Q: What does mBEEF give for Bi2RuFeO6 (P4/mmm)?
A: The net magnetic moment μ is 0.62 μB/atom.

Q: What does OFR2 give for H4CrO2Cl2 (C2/m) (parallel spin alignment) (remark: doubtful: the cell isn't fully relaxed)?
A: The net magnetic moment μ is 0.44 μB/atom.